First-principles data

CaAg4ZnIn2 (space group No. 166) by DFT (r2SCAN) → stiffness coefficient c11 116 GPa, stiffness coefficient c12 62.5 GPa, stiffness coefficient c13 41.3 GPa, stiffness coefficient c33 49.6 GPa, stiffness coefficient c44 8.2 GPa, stiffness coefficient c14 -11.3 GPa